Calculated properties

wurtzite GaN, (Mn$_\text{Ga}$–In$_\text{Ga}$) defect complex, charge 0, spin 2, about Cs symmetry, nucleus: Mn with 4 N at 1.92 to 2.03 Å, part of the defect and with the most spin / DFT-HSE06 (remark: transition-metal guests' couplings missed their lab check; the orbital term is left out, and may be large) / isotropic ⁵⁵Mn hyperfine coupling a: -97.4 MHz / axial ⁵⁵Mn hyperfine coupling b (A∥ = a + 2b): 21.2 MHz
rutile GeO$_2$ in No. 136, Mn$_\text{Ge}$, charge 0, spin 3/2, about D2h symmetry, nucleus: Mn with 6 O at 1.88 to 1.91 Å, part of the defect and with the most spin / r2SCAN on HSE06 geometries (remark: transition-metal guests' couplings missed their lab check; the orbital term is left out, and may be large) / isotropic ⁵⁵Mn hyperfine coupling a: -108 MHz / axial ⁵⁵Mn hyperfine coupling b (A∥ = a + 2b): 4.87 MHz
rutile SnO2 in P42/mnm, Mn on Sn's site, charge -1, spin 2, about C2h symmetry, nucleus: Mn with 6 O at 1.95 to 2.12 Å, part of the defect and with the most spin / DFT-HSE06 (remark: transition-metal guests' couplings missed their lab check; the orbital term is left out, and may be large) / isotropic ⁵⁵Mn hyperfine coupling a: -148 MHz / axial ⁵⁵Mn hyperfine coupling b (A∥ = a + 2b): -31.3 MHz
rutile TiO$_2$ in No. 136, Mn$_\text{Ti}$, charge -1, spin 2, about D2h symmetry, nucleus: Mn with 6 O at 1.94 to 2.09 Å, part of the defect and with the most spin / DD-PBE0 on HSE06 geometries (remark: transition-metal guests' couplings missed their lab check; the orbital term is left out, and may be large) / isotropic ⁵⁵Mn hyperfine coupling a: -122 MHz / axial ⁵⁵Mn hyperfine coupling b (A∥ = a + 2b): 29.3 MHz